First-principles data

Calculations on the (C_O–H_i) defect complex in monoclinic hafnium dioxide in P2_1/c (charge 0, spin 1/2, on the O site with 3 Hf at a mean 2.08 Å, about C1 symmetry, nucleus: C with 1 H at 1.10 Å and 3 Hf at 2.18 to 2.30 Å, part of the defect and with the most spin) with HSE06 (remark: this charge is never the stable one) yield a principal ¹³C hyperfine coupling constant of smallest magnitude of -12.8 MHz, a principal ¹³C hyperfine coupling constant of intermediate magnitude of -15.1 MHz, a largest-magnitude principal component of the carbon-13 HFC tensor of 177 MHz and a core-polarization contribution to the ¹³C isotropic hyperfine coupling constant of -72.5 MHz. Calculations on Co_Ge in diamond-cubic germanium with r2SCAN with HSE06 band edges (remark: a further charge may be stable; this method missed its lab check) yield a most positive stable charge of 0.00 e and a minimum stable charge q_min of -1 e. With rev-vdW-DF2, we obtain for the H-transfer step from adsorbed CH2CH(CH)O to the Mo(111) surface, CH2CH(CH)O* → CH2CH(C)O* + H* (remark: this method missed its lab check) an activation energy from the adsorbed reactant of 0.24 eV. Calculations on the reaction [C2H3O2]* + AlMe3 → Me* + [C2H3O2]AlMe2* (AlMe3 = trimethylaluminium) at a full inhibitor layer of acetic acid (bound by AcOH → C2H3O2* + ½ H2; 6.7 per nm²), less one molecule per cell, on bare copper(111) (1.48 nm² supercell) with rev-vdW-DF2//r2SCAN+rVV10 (remark: not checked against measurements) yield a TS energy relative to separated reactants of -0.15 eV, a transition-state energy relative to the adsorbed state of 0.67 eV and a reaction energy from the separated reactants to the adsorbed products of -1.84 eV. Calculations on a short-circuited capacitor of tetragonal P4mm PbTiO3(001) with Rh-terminated RhAl(001) electrodes (16 cation planes thick, ending in TiO2 below and PbO above, CsCl-type RhAl strained to fit the film, abrupt single-domain model, polarized toward the top interface) with LDA on r2SCAN+rVV10 geometries (remark: the same calculation in HSE06 missed its lab check; the electrode is strained by up to 7.8%) yield an n-type SBH (polarization away from the interface) of 0.75 eV, an electron Schottky barrier height with polarization pointing toward the interface of 0.48 eV, a hole barrier Φh at the interface with negative bound polarization charge of 0.88 eV and a hole Schottky barrier height with polarization pointing toward the interface of 1.15 eV. Calculations on substitutional Zn at the Ni site 0.2 Å below the Al/Ni-terminated NiAl(110) surface with rev-vdW-DF2 yield a h_Zn above the clean-surface top atomic plane of 0.50 Å, a Zn displacement from the ideal lattice site of 0.70 Å, a Zn–Al nearest-neighbour distance of 2.62 Å, a Zn–Ni nearest-neighbour distance of 2.87 Å, a net Bader charge of Zn of -0.50 e and a max. host atom displacement of 0.09 Å. Calculations on wurtzite GaN doped with 8.33% Sc on the cation sites ((0001) epitaxial film, -2% biaxial strain, alloy modeled by one Ga44Sc4N48 SQS) with r2SCAN+rVV10 (remark: this method missed its lab check) yield an ion-clamped dielectric constant perpendicular to c of 5.37 and a high-frequency dielectric constant parallel to the c axis of 5.67. With DD-PBE0, we obtain for a single F-for-O substitution in an amorphous InGaZnO4 model obtained by cooling at 3 K ps⁻¹ (O site with d(O–Zn) = 1.98 Å and d(O–In) = 2.15, 2.17, 2.19 Å in the defect-free cell, εF at CBM, μ = ½E(F2) and ½E(O2)) (remark: a learned potential made the glass; not checked against measurements; one site in one model) an E^f (q = +1) of -0.71 eV and an E^f (q = -1) of 0.95 eV. Calculations on the gas-phase ion-pair formation e⁻ + HfCl3(OMe) → HfCl2(OMe)⁺ + Cl⁻ + e⁻ with ωB97M-V//ωB97X-D3(BJ) (remark: not checked against measurements) yield an Eth (thermochemical, 0 K) of 8.83 eV. Calculations on Ru in P63/mmc (under a constant hydrostatic pressure of 4 GPa, in tension along [2-1-10], other stresses relaxed, stress and strain counted from the hydrostatic state) with r2SCAN yield a lowest phonon frequency at 10% tensile strain (small-supercell wavevectors, translational modes excluded, negative if imaginary) of 1.64 THz. Calculations on (111) cleavage of scandium trialuminide in Pm-3m (L12 structure, cut between atomic planes 2.36 Å apart, with Al and Sc outermost on both sides) with r2SCAN (remark: not checked against measurements) yield a work of cleavage into two relaxed (1×1) surfaces of 2.71 J/m2, an unrelaxed cleavage energy (total for both faces) of 2.84 J/m2, a theoretical cohesive strength for rigid-block separation of 19.0 GPa, an opening displacement at peak traction of 0.6 Å and an unrelaxed cleavage energy per broken bond of 0.43 eV. Calculations on a two-atom system of uncharged O and Hf in free space (lowest-lying state found, rV(r)/(Z_1Z_2) in atomic units) with scalar-relativistic r2SCAN (remark: not checked against measurements; lacks spin-orbit coupling, which matters here) yield a screening function χ at an internuclear separation of 0.8 Å of 0.0136, a screening function χ at an internuclear separation of 0.9 Å of 0.00855, a screening function χ at an internuclear separation of 1 Å of 0.00522, a screening function χ at an internuclear separation of 1.1 Å of 0.00294, a screening function χ at an internuclear separation of 1.2 Å of 0.00132 and a screening function χ at an internuclear separation of 1.3 Å of 0.000161. Calculations on the reaction Al(C2H5)2F* → Al(C2H5)2* + F* on Al-terminated Al3Ti(110) with harmonic transition-state theory on rev-vdW-DF2 (remark: this method missed its lab check on barriers) yield a lg(k_fwd/s⁻¹) at 200 °C of 7.4, a lg(k_fwd/s⁻¹) at 300 °C of 8.4, a lg(k_fwd/s⁻¹) at 400 °C of 9.0, a log10 of the site-normalized backward rate constant in s⁻¹ at unit coverages, 300 °C of 10.3 and a log10 of the probability of reaction per surface impingement from the gas at 300 °C of 0.0. Calculations on an Al atom (in C12H31AlN3; bonded to 3 N, and to O of the surface) of reacted Al(NEt2)3 (turned into C12H31AlN3 (with H from the slab, on O)) on α-cristobalite SiO2(101) surface with 4.9 single silanol groups per nm² (surface coverage 0.61 nm⁻²) with HSE06 ΔSCF on r2SCAN+rVV10 geometries (remark: its lab check passed, but had no case like this; its calibration, in a metal, may not carry over; other products may be lower) yield an EB(Al 2p3/2) (adsorbate-free surface E_vac = 0, calibrated to one experimental line) of 79.09 eV. Calculations on gaseous GeCl2(C2H4) (name: dichloro(ethylene)germanium) with B2GP-PLYP-D3(BJ)//ωB97X-D3(BJ) (remark: not checked against measurements) yield a vertical ionisation energy (VIE) of 9.52 eV, an adiabatic ionization potential of 8.87 eV, an electron affinity (vertical) of 0.35 eV, an AEA of 1.34 eV and a vertical detachment energy of the anion of 2.51 eV. Calculations on V_Nb at the peak of the γ-line for 1/2[1-11] shear on the (110) plane in niobium metal in Im-3m with r2SCAN (remark: not checked against measurements) yield a ΔE_seg (site adjacent to the fault plane, nearest position, negative = segregation favored) of -0.739 eV. With HSE06 on r2SCAN+rVV10 geometries, we obtain for the antipolar Pbca phase of ZrO2 with Al and Ta substituted on 3.12% and 3.12% of the cation sites, respectively (fully relaxed Zr30AlTaO64 supercell, one special quasi-random structure) (remark: not checked against measurements) a ΔE relative to the polar Pca2_1 phase of 0.8 meV per formula unit. Calculations on a two-atom system of uncharged Mg and Co in free space (lowest-lying state found, unrestricted orbitals) with scalar-relativistic r2SCAN yield a ⟨S**2⟩ at r = 0.45 Å of 0.76, a ⟨S**2⟩ at r = 0.5 Å of 0.76, a ⟨S**2⟩ at r = 0.6 Å of 0.76, a ⟨S**2⟩ at r = 0.7 Å of 0.76, a ⟨S**2⟩ at r = 0.8 Å of 0.75 and a ⟨S**2⟩ at r = 0.9 Å of 0.75. With r2SCAN+rVV10//rev-vdW-DF2, we obtain for the H-transfer step from adsorbed CH3N(CH3)CHCHN(CH3)CH3 to the Co(0001) surface, CH3N(CH3)CHCHN(CH3)CH3* → CH3N(CH3)CHCN(CH3)CH3* + H* (remark: not checked against measurements) a ΔE_rxn (species adsorbed separately) of -0.33 eV. Calculations on the reaction Et2S → C4H9S* + H* (by C-H scission, on the surface's metal atoms; Et2S = diethyl sulfide) on clean (100)-oriented TiN surface (1.16 nm² supercell) with r2SCAN+rVV10 yield a dTS(C–H) of the bond cleaved in the reaction of 1.67 Å and a lower limit of the transition-state imaginary frequency of 966 cm⁻¹. With PBE0-D3(BJ)/SMD//B3LYP-D4, we obtain for the aqueous reaction H3PO4 + Ga(OH)2(OGa(OH)2(H2O))(H2O) → P(O)(OH)2(OGa(OH)2(H2O)) + Ga(OH)3(H2O) (undissociated molecules at 1 mol/L in pure water, no explicit solvent) (remark: checked against only a few measurements) a ΔG_rxn at 25 °C of 4.0 kJ/mol. With PBEsol, we obtain for diffusion of the Ti_Co-V_Co complex in fluorite-type cobalt disilicide in Fm-3m (path: the lowest for long-range travel) (remark: not checked against measurements) an energy barrier to migration with the cell volume changed hydrostatically by -1.5% of 2.964 eV, an energy barrier to migration with the cell volume changed hydrostatically by +1.5% of 2.740 eV, a migration energy at -2% biaxial strain in the (001) plane for the most favorable orientation of 2.722 eV, a migration energy at +2% biaxial strain in the (001) plane for the most favorable orientation of 2.538 eV, a diffusion barrier for the most favourable orientation under uniaxial [100] loading, strain -1% of 2.802 eV and a diffusion barrier for the most favourable orientation under uniaxial [100] loading, strain +1% of 2.761 eV. Calculations on the (V_Si–V_Si) defect complex in diamond cubic elemental silicon (overall spin moment 1 μB when the defect charge is +1, 0 μB when it is 0) with DD-r2SCAN (remark: may be a broken-symmetry spin state) yield a configuration coordinate displacement ΔQ for the +1/0 transition of 1.50 amu^½ Å and a largest atom displacement on changing charge state, +1/0 of 0.11 Å. Calculations on lanthanum-doped Hf0.5Zr0.5O2 in the polar Pca2_1 phase, La on 6.25% of cation sites with compensating V_O on 1.56% of O sites (ε = 0% (biaxial), (001) film, Hf15Zr15La2O63 SQS supercell, uniform P reversal, spacer and polar layers trading places) with HSE06 on r2SCAN+rVV10 geometries (remark: not checked against measurements; the band's highest image may be no saddle) yield a switching barrier Eb of 49.4 meV per formula unit.